* HfVPtS6 (hafnium vanadium platinum sulfide) in P3m1, no. 156: PBEsol+SOC largest local spin magnetic moment μ_spin 1.150 μB, max. abs. orbital moment on a single atom 0.016 μB